r2SCAN+rVV10 predicts that the reaction HfCl4 → HfCl3* + Cl* at a full inhibitor layer of butanal (bound by butanal → C4H7O* + ½ H2; 3.8 per nm²), less one molecule per cell, on clean ruthenium (0001) surface (1.57 nm² cell) (remark: not checked against measurements; the inhibitors move aside, over an unknown barrier) has a ΔE_rxn (separated reactants → adsorbed products) of -2.74 eV.
r2SCAN+rVV10//rev-vdW-DF2 predicts that the elementary step Al(CH3)2ClI* → Al(CH3)ClI* + CH3* on Al-terminated γ-phase TiAl(110) (remark: this method puts whole depositions too far uphill; the slab's lower magnetic state isn't used) has an energy change of the surface reaction, each species adsorbed on its own of -0.25 eV.
r2SCAN+rVV10//rev-vdW-DF2 gives the reaction Mo(N(CH3)2)2* + O* → Mo(CH3NCH2)(N(CH3)2)* + OH* on Mo(110) (remark: this method puts whole depositions too far uphill) an energy change of the surface reaction, each species adsorbed on its own of 0.29 eV.
ωB97M-V//r2SCAN+rVV10 predicts that the reaction H(g) + SiH3* → SiH2* + H2(g) (abstraction by a radical) at a surface Si atom on otherwise H-covered 4H-SiC(11-20) (a neighbouring C bears H, 1.07 nm² cell) (remark: not checked against measurements) has an E_rxn (separated products vs. separated reactants) of -0.69 eV.
RPBE//rev-vdW-DF2 predicts that CH2CCH* → CH2* + CHC* on Si-terminated RhSi(011) (MnP-type, b < a < c) (remark: not checked against measurements) has an energy change of the surface reaction, each species adsorbed on its own of 0.65 eV.
HSE06-D3(BJ)//r2SCAN+rVV10 gives the reaction 2 As (top layer) → As2(g) + a dimer vacancy (desorption of a group V dimer) at the two atoms of one dimer (bare As and bare As) on clean In0.5Ga0.5As(001) beta2(2x4) (the dimer is a top one, 2.75 nm² cell) (remark: not checked against measurements; for the first to leave a perfect terrace; one random arrangement of the alloy) a reaction energy with products at infinite separation of 3.68 eV.
RPBE//r2SCAN+rVV10 predicts that the etch step (*Si)SiH3 + H(g) → *Si• + SiH4(g) (H• breaking the last Si-Si back bond) on hydrogen-terminated silicon (111) with one Si-H bond per top-layer atom (1.15 nm² cell) (remark: not checked against measurements) has an energy of reaction for infinitely separated reactants and products of -1.27 eV, a ΔE_rxn from isolated reactants to adsorbed products (before desorption) of -1.20 eV and a desorption energy of the gas-phase product of -0.07 eV.
RPBE//rev-vdW-DF2 gives the reaction SiI2N(C(CH3)(NCH(CH3)2))(CH(CH3)2)* → SiIN(C(CH3)(NCH(CH3)2))(CH(CH3)2)* + I* on Co/Si-terminated CoSi(100) (remark: not checked against measurements) an energy change of the surface reaction, each species adsorbed on its own of -0.78 eV.
optB88-vdW//rev-vdW-DF2 gives the reaction IrCl(CO)* → Ir(CO)* + Cl* on Al/Ir-terminated IrAl(110) (remark: this method puts whole depositions too far uphill) an energy change of the surface reaction, each species adsorbed on its own of 0.34 eV.
r2SCAN+rVV10//rev-vdW-DF2 predicts that the reaction CHCHCH2O* + O* → CCHCH2O* + OH* on Co(0001) (remark: not checked against measurements) has an energy change of the surface reaction, each species adsorbed on its own of -0.25 eV.
RPBE//rev-vdW-DF2 gives HCO* → CO* + H* on the Si/Ti-terminated C54-TiSi2(131) surface (lattice parameters a < b < c) (remark: not checked against measurements) an energy change of the surface reaction, each species adsorbed on its own of 0.28 eV.
optB88-vdW//rev-vdW-DF2 gives the reaction Ta(C2H5)Br4* → TaBr4* + C2H5* on Al-terminated Al3Ta(110) (remark: this method puts whole depositions too far uphill) an energy change of the surface reaction, each species adsorbed on its own of -1.03 eV.
rev-vdW-DF2//r2SCAN+rVV10 predicts that the reaction MoOCl4 → MoOCl3* + Cl* at a full inhibitor layer of pyridine (bound by pyridine → C5H4N* + ½ H2; 4.5 per nm²), less one molecule per cell, on TiN(100) (clean surface) (1.78 nm² cell) (remark: not checked against measurements) has a ΔE_rxn (separated reactants → adsorbed products) of -2.09 eV.
PBE0-D3(BJ) on r2SCAN+rVV10 geometries gives the reaction Si-H + HBr → Si-Br + H2 of one molecule with one Si-H bond in amorphous SiN:H containing 20 at.% hydrogen (modeled as Si44N62H26) (lowest found in a search over such bonds) (remark: the same calculation in r2SCAN+rVV10 missed its lab check on reaction energies; the glass is a bond-switching model) a reaction energy (relative to the gas-phase molecule and pristine glass, by-product in the gas phase, negative if exothermic) of -1.22 eV.
rev-vdW-DF2//r2SCAN+rVV10 predicts that the etch step *Pt + *O → PtO(g) (the Pt is an adatom, and takes O from the terrace) on Pt(111) at a terrace loading of 0.9 O/nm² (1.07 nm² cell) (remark: not checked against measurements; its electronic state is in doubt; the open-shell product is less sure) has a ΔE_rxn (to separated products) of 3.55 eV and an E_des (from the most stable adsorbed form found) of 3.91 eV.
RPBE//rev-vdW-DF2 predicts that the dissociation of Al(N(CH3)2)3Cl* into Al(N(CH3)2)2Cl* and N(CH3)2* on Al-terminated RuAl(100) (remark: this method puts whole depositions too far uphill) has an energy change of the surface reaction, each species adsorbed on its own of -0.41 eV.
rev-vdW-DF2 gives the reaction Si2H6* → 2 SiH3* on Ni-terminated δ-Ni2Si(100) (axes b < a < c) (remark: not checked against measurements) an energy change of the surface reaction, each species adsorbed on its own of -0.85 eV.
r2SCAN+rVV10 predicts that the reaction Si-C + H2 → Si-H + H-C of one molecule with one Si-C bond in hydrogenated amorphous silicon carbide (SiC:H) with 42% H (modelled as Si40C44H60) (at one 1.88 Å bond picked as typical, with the attacked Si bonded to 1 H and 3 C, and the leaving C to 2 H and 2 Si at angles of 108°, 111° and 112° to the bond) (remark: this method missed its lab check on reaction energies; the glass is a bond-switching model) has an E(product) − E(empty glass) − E(free molecule) of 0.23 eV.
HSE06-D3(BJ)//r2SCAN+rVV10 predicts that the reaction [C5H7O2]* + Hf(OtBu)4 → OtBu* + [C5H7O2]Hf(OtBu)3* (Hf(OtBu)4 = tetrakis(tert-butoxo)hafnium) at a full inhibitor layer of acetylacetone (enol) (bound by Hacac + OH* → C5H7O2* + H2O; 3.3 per nm²), less one molecule per cell, on amorphous HfO2 with 6.7 OH per nm² (1.19 nm² cell) (remark: not checked against measurements; one patch of a glass that a learned potential made) has a ΔE_rxn (separated reactants → adsorbed products) of 0.08 eV.
optB88-vdW//rev-vdW-DF2 predicts that the reaction Al(CH3CH(CH2)CH3)(acac)* → Al(acac)* + CH3CH(CH2)CH3* on Al/Co-terminated CoAl(110) (acac: acetylacetonate) (remark: this method puts whole depositions too far uphill; the program warned about an electronic state) has an energy change of the surface reaction, each species adsorbed on its own of 0.31 eV.
rev-vdW-DF2 predicts that the reaction CH3NH2* → CH2NH2* + H* on Si-terminated PtSi(011) (axes b < a < c) (remark: not checked against measurements) has an energy change of the surface reaction, each species adsorbed on its own of 0.00 eV.
optB88-vdW//rev-vdW-DF2 gives the reaction MoO(NH)Cl4* → MoO(HCl)NCl3* on Mo/N-terminated β-Mo2N(001) (remark: this method puts whole depositions too far uphill) an energy change of the surface reaction, each species adsorbed on its own of 0.28 eV.
RPBE//rev-vdW-DF2 gives the elementary step CCHCHC(C)O* + * → CCHCHCO* + C* on Ir(211) (remark: not checked against measurements) an energy change of the surface reaction, each species adsorbed on its own of -0.63 eV.
rev-vdW-DF2//r2SCAN+rVV10 predicts that the reaction O-[C3H9Si]* + Hf(NMe2)4 → O-Hf(NMe2)3* + [C3H9Si]NMe2 (Hf(NMe2)4 = tetrakis(dimethylamido)hafnium) at a full inhibitor layer of (dimethylamino)trimethylsilane (bound by SiMe3(NMe2) + H* → SiC3H9* + C2H7N; 2.5 per nm²), less one molecule per cell, on disordered RuO2 layer on Ru(0001), with 3.8 OH per nm² (a model of ruthenium's native oxide) (1.57 nm² cell) (remark: not checked against measurements; its electronic state is in doubt; one patch of a glass that a learned potential made; other bonds change too) has a reaction energy including product desorption, relative to the separated reactants of -0.77 eV.